DFT results

matlockite-type PbFBr; HSE06@PBE; theoretical minimum vertical band gap: 3.415 eV